Calculated properties

| crystal | space group | case | functional | remark | result |
|---|---|---|---|---|---|
| amorphous Si3N4 with 4.3 NH2 and 4.3 NH per nm², carrying the product of Mo(CO)6 → Mo(CO)5* + CO | - | reaction Mo(CO)5* + H2 → Mo(CO)5(H2) (which leaves the surface), 1.16 nm² cell, gas at 10 Pa | transition-state theory on ωB97M-V//r2SCAN+rVV10 | not checked against measurements; its edge-sharing tetrahedra may be unusually reactive; one patch of a glass that a learned potential made; the slab has a lower form | Arrhenius activation energy of the reaction from the adsorbed state at 250 °C 0.99 eV; log10 of the surface reaction rate constant relative to the adsorbed state, k in s⁻¹, T = 250 °C 2.1; log10 k_r (reverse reaction, k_r in s⁻¹) at 250 °C 8.5; E_a for desorption of the gaseous product (Arrhenius, 250 °C) 0.56 eV; log10(k_des/s⁻¹) of the gaseous product at 250 °C 12.9; log10 of the reaction probability at 250 °C -10.5 |
| OH⁺ + ZrCl + 2e⁻ fragmentation channel of gas-phase ZrCl(OH) under electron impact | - | - | ωB97M-V//ωB97X-D3(BJ) | not checked against measurements; a ground state's spin is unsure | minimum energy thermochemically required for the reaction at 0 K 18.64 eV |
| gas-phase BH3(PH3) fragmentation yielding BH3 and PH3 | - | - | CCSD(T)//ωB97X-D3(BJ) | not checked against measurements | 0 K bond dissociation energy 0.90 eV |
| gas-phase negative-ion formation process NbBr + e⁻ → Br + Nb⁻ | - | - | PBE0-D3(BJ)//ωB97X-D3(BJ) | not checked against measurements; includes a large, rough spin-orbit shift; an atom's spin-orbit lowering may be too small | minimum energy thermochemically required for the reaction at 0 K 3.37 eV |
| am-InGaZnO4 | - | Zn atom (bonded to 4 O; 3.34 Å from the defect) at interstitial H (charge -1; as a hydroxyl; nearest metals Ga at 2.4 Å, Zn at 2.6 Å, In at 2.8 Å, Ga at 3.1 Å and Zn at 3.3 Å) | HSE06 on r2SCAN geometries | such values missed their lab check; a learned potential made the glass; metals trap two of the electrons, and in HSE06 such forms are almost never as stable as charge +1; includes a lasting rearrangement of the glass | electric quadrupole interaction constant C_Q(⁶⁷Zn) -28.6 MHz |
| dried amorphous SiO2, with strained, exposed Si and 1.4 free OH per nm² | - | reaction MoOCl4 → MoOCl3* + Cl*, 1.45 nm² cell, gas at 10 Pa | transition-state theory on r2SCAN+rVV10 | this method missed its lab check on sticking probabilities; a higher saddle may lie on the way; an upper limit; no saddle was found; one patch of a glass that a learned potential made; the slab has a lower form | log10 of the net rate per site in s⁻¹ at 150 °C, ignoring competing reactions 4.2; log10 of the net rate per site in s⁻¹ at 250 °C, ignoring competing reactions 4.2; log10 of the net rate per site in s⁻¹ at 350 °C, ignoring competing reactions 4.1; log10 of the net rate per site in s⁻¹ at 450 °C, ignoring competing reactions 4.1 |
| gas-phase dissociative electron attachment e⁻ + Si2Me6 → SiMe3⁻ + SiMe3 | - | - | PBE0-D3(BJ)//ωB97X-D3(BJ) | not checked against measurements | minimum energy thermochemically required for the reaction at 0 K 2.57 eV |
| single N-for-Ir substitution in the uppermost atomic plane of Ir(100) | - | nitrogen relaxes away from the ideal site | rev-vdW-DF2 | the real surface reconstructs, unlike this one | vertical position of N above the clean surface's outermost atoms 0.79 angstrom; N off-centering distance 2.25 angstrom; minimum N–Ir interatomic distance 1.98 angstrom; atoms-in-molecules (AIM) charge of nitrogen -0.73 e; maximum host-atom displacement 0.13 angstrom |
| gaseous WO2(OMe)2 | - | name: dimethoxodioxotungsten | ωB97X-D3(BJ) | - | Hirshfeld charge of the tungsten atom 0.89 e; Hirshfeld charge q per single-atom O ligand on the central W -0.37 e; Hirshfeld charge on each methoxy ligand -0.08 e |
| hydroxylated monoclinic HfO2(-111), with 2.3 terminal OH and 2.3 bridging OH per nm² | - | O atom (in CH3O3S; bonded to S, and to Hf of the surface; one of 2 alike) of the adsorbed product of the step OH* + MeSO3H → O3SMe* + H2O, coverage 0.76 per nm² | r2SCAN ΔSCF on r2SCAN+rVV10 geometries | not checked against measurements; the product may have lower forms | ΔE_B(O 1s) vs. S-bound O in CH3SO3H(g) -0.93 eV; initial-state part of the O 1s shift (relative to O bonded to S in gaseous MeSO3H) 0.68 eV; final-state (screening) part of the O 1s shift (relative to O bonded to S in gaseous MeSO3H) -1.61 eV |
| TaB | Cmcm | - | optB88-vdW//rev-vdW-DF2 | not checked against measurements | Gibbs formation energy at 200 °C, harmonic phonons -0.752 eV per atom; Gibbs formation energy at 300 °C, harmonic phonons -0.748 eV per atom; Gibbs formation energy at 400 °C, harmonic phonons -0.744 eV per atom |
| gas-phase dissociative ionization e⁻ + ScCl3(NCMe) → ScCl3 + MeCN⁺ + 2 e⁻ | - | NCMe: acetonitrile | B2GP-PLYP-D3(BJ)//ωB97X-D3(BJ) | not checked against measurements | minimum energy thermochemically required for the reaction at 0 K 13.53 eV |
| D022 Al3Ti | - | D0_22 structure, orientation-averaged, single crystal, diffuse surface scattering (p = 0) | PBEsol + a Boltzmann size-effect model | not checked against measurements; its bulk resistivity comes from a calculation that missed its lab check | square-wire resistivity at 295 K and 5 nm linewidth 37.3 μΩ·cm; square-wire resistivity at 295 K and 10 nm linewidth 23.5 μΩ·cm; square-wire resistivity at 295 K and 20 nm linewidth 16.4 μΩ·cm; square-wire resistivity at 295 K and 50 nm linewidth 12.2 μΩ·cm |
| substitutional Pt at a site 2.2 Å below the Nb(110) surface | - | - | r2SCAN+rVV10 on rescaled rev-vdW-DF2 geometries | the same calculation in rev-vdW-DF2 missed its lab check on pure metals | substitutional formation energy E_form (Pt supplied by solid platinum, Nb removed to solid niobium) -1.50 eV; segregation energy relative to the equivalent site 4.6 Å below the surface (negative if this site is favored) 0.61 eV |
| aqueous Si-N bond scission in Si(OH)3-NHSiH3 (a cluster representing silicon nitride) by H3PO4 in the presence of H3O⁺ | - | associative mechanism, 3 additional explicit waters, preformed etchant complex at 1 mol/L | ωB97M-V/SMD//B3LYP-D4 | this method missed its lab check; the change with temperature is unreliable; ωB97M-V's Si-N barriers are far below those from measured etch rates | Gibbs free energy barrier at 80 °C (largest rise from the reactants or any preceding minimum) 43.7 kJ/mol; log10 k (Eyring, per bond, k in s⁻¹, 80 °C, 1 M preassociated etchant) 6.4; Gibbs free energy barrier at 160 °C (largest rise from the reactants or any preceding minimum) 60.7 kJ/mol; log10 k (Eyring, per bond, k in s⁻¹, 160 °C, 1 M preassociated etchant) 5.6 |
| Mo growth on Mo(110) by thermal ALD, half-cycle A: Mo(C6H6)(CO)3, half-cycle B: HCOOH | - | doses: 10 Pa for 2 s then 100 Pa for 10 s, with 5 s purges | a mean-field microkinetic model on r2SCAN+rVV10//rev-vdW-DF2 (worse than guessing on published processes) | this model missed its lab check; the model has no sink for the precursor's carbon, so any that stays limits growth; saturation is unsure, as dense layers rebuild the surface; self-limited growth, with solid MoC favoured | net growth per cycle of molybdenum at a deposition temperature of 300 °C 2.3 atoms/nm² |
| *TaF5 + *SiH3 → *TaF4 + *SiH3F on Si-terminated TaSi2(10-12) | - | - | optB88-vdW//rev-vdW-DF2 | this method puts whole depositions too far uphill | energy of reaction with all species adsorbed separately -0.20 eV |
| gaseous ClCN | - | name: cyanogen chloride | B2GP-PLYP-D3(BJ)//ωB97X-D3(BJ) | - | IE_v 12.50 eV; adiabatic ionisation energy 12.26 eV; adiabatic EA 0.92 eV |
| O2-substituted 1T-HfSe2 single layer, O2 on the Se sublattice, free-standing | - | - | HSE06 | depends on the cell's size; the same atoms are lower as another defect; not checked against measurements | formation energy for charge state q = 0, with μ_Se from solid Se and the other species referenced to O2 gas -4.02 eV |
| hydroxylated rutile SnO2(110), with 4.7 terminal OH and 4.7 bridging OH per nm², after adsorbing 3.1 HF per nm² | - | reaction HF(g) → HF(surface, split or whole), 1.29 nm² cell | r2SCAN+rVV10 | not checked against measurements; sensitive to the slab's thickness | integral reaction energy at this coverage, averaged from zero coverage -1.06 eV; interval-averaged reaction energy (coverage from 1.6/nm² to the current coverage) -1.11 eV |
| AlN | - | vacancy-assisted diffusion of substitutional sulfur on nitrogen sites, path: the lowest for long-range travel within one plane, charge +2 | HSE06 | the pair may not be bound; a rival form or path lies close; not checked against measurements | lowest principal value of the elastic dipole difference, saddle point minus orientation-averaged ground state (positive = expansive) -5.6 eV; intermediate principal component of the activation elastic dipole, saddle point minus orientation-averaged ground state (positive if it expands the crystal) 2.7 eV; largest principal value of the saddle-point elastic dipole tensor relative to the orientationally averaged ground-state dipole tensor (positive for lattice expansion) 12.7 eV |
| scandium-doped wurtzite GaN (8.33% of cation sites) | - | (0001) film, equibiaxial strain -2%, one SQS realization (Ga44Sc4N48), lowest unconstrained path found for polarization switching in 48 f.u. | HSE06 on r2SCAN+rVV10 geometries | not checked against measurements | ferroelectric switching energy barrier 110.2 meV per formula unit |
| Ruddlesden-Popper Ca3Ti2O7 | - | (001) film at -2% biaxial strain, space group Cmc21, the ideal Ruddlesden-Popper cell's axes a ≤ b | PBEsol | not checked against measurements; the cell is polar, so this may be a frozen ferroelectric's response | polarization P from ionic displacements and formal charges 7.3 μC/cm2 |
| α-Al2O3 | R-3c | interstitial Au, net spin 0 μB at charge +1 and 1 μB at charge 0, in a metastable form at charge 0 | HSE06 | one charge is never the lowest (negative U); it has rearranged away from the named sites; from an extrapolated curve; such barriers missed their lab check, and real ones can be far lower | classical electron trapping barrier from configuration-coordinate potential energy curves, defect charge +1 before capture 0.08 eV; Marcus-theory energy barrier to electron capture, initial charge +1 0.11 eV |